Computed values

[r2SCAN+rVV10] Cl₉Cs₃Ge₂Sr (space group P3̄m1): mean Cs Bader volume = 39.5 Å^3, mean Sr Bader volume = 17.7 Å^3, mean Ge Bader volume = 15.6 Å^3, mean Cl Bader volume = 33.1 Å^3
[r2SCAN+rVV10] P₂S₆Ti (space group R3): mean Ti Bader volume = 9.3 Å^3, mean P Bader volume = 11.0 Å^3, mean S Bader volume = 27.9 Å^3
[DFT (r2SCAN)] Ca₂F₉PbRb₃ (space group P3̄m1): mean Rb Bader volume = 27.8 Å^3, mean Ca Bader volume = 11.3 Å^3, mean Pb Bader volume = 20.5 Å^3, mean F Bader volume = 17.6 Å^3
[DFT (r2SCAN)] CaCu₄Ga₆ (space group P6̄m2): mean Ca Bader volume = 14.1 Å^3, mean Cu Bader volume = 14.9 Å^3, mean Ga Bader volume = 16.5 Å^3
[DFT (r2SCAN)] CoSb₂Sm (space group P4/nmm): mean Sm Bader volume = 19.1 Å^3, mean Co Bader volume = 14.4 Å^3, mean Sb Bader volume = 29.2 Å^3
[DFT (r2SCAN)] MnScAlS4 (space group Imma): mean Mn Bader volume = 11.2 Å^3, mean Sc Bader volume = 10.0 Å^3, mean Al Bader volume = 5.6 Å^3, mean S Bader volume = 28.2 Å^3
[DFT (r2SCAN)] GaGe₄Ru₅ (space group P4/mmm): mean Ru Bader volume = 15.4 Å^3, mean Ga Bader volume = 11.1 Å^3, mean Ge Bader volume = 11.9 Å^3
[DFT (r2SCAN)] CuLa₂S₅Y (space group Pnma): mean La Bader volume = 20.5 Å^3, mean Y Bader volume = 14.2 Å^3, mean Cu Bader volume = 12.9 Å^3, mean S Bader volume = 26.5 Å^3
[DFT (r2SCAN)] VNi3Al2 (space group P4/mmm): mean V Bader volume = 10.4 Å^3, mean Ni Bader volume = 16.6 Å^3, mean Al Bader volume = 5.7 Å^3
[DFT (r2SCAN)] Mo3PdPtN (space group P213): mean Mo Bader volume = 12.8 Å^3, mean Pd Bader volume = 14.9 Å^3, mean Pt Bader volume = 17.7 Å^3, mean N Bader volume = 8.8 Å^3
[DFT (r2SCAN)] Cs₂O₆Se₂Sr (space group R3̄m): mean Cs Bader volume = 33.4 Å^3, mean Sr Bader volume = 17.3 Å^3, mean Se Bader volume = 16.9 Å^3, mean O Bader volume = 17.8 Å^3
[r2SCAN+rVV10] C₁₈H₁₂F₄ (space group P1̄): mean C Bader volume = 10.3 Å^3, mean H Bader volume = 6.7 Å^3, mean F Bader volume = 15.8 Å^3
[DFT (r2SCAN)] LaAlO3 (space group Imma): mean La Bader volume = 16.6 Å^3, mean Al Bader volume = 3.1 Å^3, mean O Bader volume = 11.6 Å^3
[DFT (r2SCAN)] CoHfSi (space group P4/nmm): mean Hf Bader volume = 14.4 Å^3, mean Co Bader volume = 12.1 Å^3, mean Si Bader volume = 16.9 Å^3
[DFT (r2SCAN)] Zn (space group P63/mmc): mean Zn Bader volume = 14.7 Å^3
[DFT (r2SCAN)] Bi₂GaGe₂Pt₇ (space group I4/mmm): mean Pt Bader volume = 20.3 Å^3, mean Ga Bader volume = 10.6 Å^3, mean Ge Bader volume = 16.8 Å^3, mean Bi Bader volume = 23.8 Å^3
[r2SCAN+rVV10] Hg₂PbRb₂Se₄ (space group C2/m): mean Rb Bader volume = 28.8 Å^3, mean Pb Bader volume = 25.0 Å^3, mean Hg Bader volume = 24.8 Å^3, mean Se Bader volume = 35.8 Å^3
[DFT (r2SCAN)] CScSnY₂ (space group P4/mmm): mean Y Bader volume = 16.4 Å^3, mean Sc Bader volume = 12.8 Å^3, mean Sn Bader volume = 44.1 Å^3, mean C Bader volume = 19.1 Å^3
[r2SCAN+rVV10] AsFS₅ (space group P1): mean As Bader volume = 19.3 Å^3, mean S Bader volume = 25.1 Å^3, mean F Bader volume = 14.9 Å^3
[DFT (r2SCAN)] CaGe₂Rh (space group Cmcm): mean Ca Bader volume = 13.5 Å^3, mean Rh Bader volume = 20.5 Å^3, mean Ge Bader volume = 20.7 Å^3
[r2SCAN+U+rVV10] Cl₆Cu₂K₂Mn (space group C2/m): mean K Bader volume = 21.8 Å^3, mean Cu Bader volume = 15.2 Å^3, mean Mn Bader volume = 11.3 Å^3, mean Cl Bader volume = 30.1 Å^3
[DFT (r2SCAN)] Ir₃O₁₂Sr₅ (space group P6̄2m): mean Sr Bader volume = 15.7 Å^3, mean Ir Bader volume = 13.0 Å^3, mean O Bader volume = 13.1 Å^3
[r2SCAN+rVV10] ClGdH₂O₂ (space group Pnma): mean Gd Bader volume = 14.4 Å^3, mean O Bader volume = 13.2 Å^3, mean H Bader volume = 2.1 Å^3, mean Cl Bader volume = 26.6 Å^3
[DFT (r2SCAN)] ordered Hf₀.₂₅Zr₀.₇₅ (space group Pmmn): mean Hf Bader volume = 27.5 Å^3, mean Zr Bader volume = 21.8 Å^3
[DFT (r2SCAN)] BaCu₄P₁₀ (space group R3m): mean Ba Bader volume = 26.5 Å^3, mean Cu Bader volume = 14.9 Å^3, mean P Bader volume = 20.0 Å^3
[DFT (r2SCAN)] AlSi₂Sr₆ (space group C2/m): mean Sr Bader volume = 26.0 Å^3, mean Al Bader volume = 65.5 Å^3, mean Si Bader volume = 44.1 Å^3
[r2SCAN+U+rVV10] ordered Rb₀.₅Na₀.₅NiCl₄ (space group R3̄): mean Rb Bader volume = 28.2 Å^3, mean Na Bader volume = 9.3 Å^3, mean Ni Bader volume = 11.2 Å^3, mean Cl Bader volume = 31.3 Å^3
[r2SCAN+rVV10] ClNpO (space group R3̄m): mean Np Bader volume = 19.3 Å^3, mean O Bader volume = 13.4 Å^3, mean Cl Bader volume = 30.3 Å^3
[DFT (r2SCAN)] AuCo₂FeN (space group P4/mmm): mean Fe Bader volume = 9.4 Å^3, mean Co Bader volume = 9.8 Å^3, mean Au Bader volume = 19.4 Å^3, mean N Bader volume = 8.4 Å^3
[DFT (r2SCAN)] RbSO2F (space group P21/m): mean Rb Bader volume = 26.4 Å^3, mean S Bader volume = 13.1 Å^3, mean O Bader volume = 18.5 Å^3, mean F Bader volume = 16.6 Å^3
[r2SCAN+rVV10] F₃GeIn (space group P2₁): mean In Bader volume = 28.1 Å^3, mean Ge Bader volume = 17.2 Å^3, mean F Bader volume = 14.8 Å^3
[DFT (r2SCAN)] Hf₆MoZn₅ (space group Cmmm): mean Hf Bader volume = 16.1 Å^3, mean Mo Bader volume = 23.0 Å^3, mean Zn Bader volume = 18.9 Å^3